DFT results

- Al2 As1 B2 N1 P2 (C2): SCAN (remark: doubtful: it includes the strain energy of another functional's geometry) formation energy -0.44 eV/atom
- Ge1 Se1 Sn1 Te1 (Pmc21): optB88-vdW formation energy -0.25 eV/atom
- Al2 Hf6 Pt1 (P-62m): PET-OMAD-S (machine-learned potential) formation energy -0.47 eV/atom
- Al1 Ba1 Ga1 Po4 (I222): MS0 (remark: doubtful: it includes the strain energy of another functional's geometry) formation energy -0.59 eV/atom
- As1 Nb2 Sb3 Ta2 (Pmm2): GGA-PBEsol formation energy -0.22 eV/atom
- Mg1 P1 Pd5 (P4/mmm): LAK formation energy -0.54 eV/atom
- ZnIn2GeO6 (R3): RPA@r²SCAN formation energy -1.82 eV/atom
- PoTeSe4 (P2/m): r²SCAN+rVV10 formation energy -0.07 eV/atom
- Ca1 Cd2 Pd1 Pt1 (Cmcm): r²SCAN formation energy -0.55 eV/atom
- Ga2PSb (Pmc21): PET-MAD-S 1.6 (machine-learned potential) formation energy -0.31 eV/atom
- In4P3As (P3m1): r²SCAN+D3(BJ) (remark: doubtful: it includes the strain energy of another functional's geometry) formation energy -0.36 eV/atom
- Al1 In1 Sb2 (R3m): HSE formation energy -0.24 eV/atom
- Mg2Pb3S3Se2 (R-3m): r²SCAN formation energy -0.99 eV/atom
- Sc3Ru2Tl (P4/mmm): PET-OMAD-S (machine-learned potential) formation energy -0.54 eV/atom
- As1 In6 P3 Sb2 (C2/m): r²SCAN formation energy -0.08 eV/atom
- Al4 As4 Ga1 Sb1 (Imm2): r²SCAN formation energy -0.50 eV/atom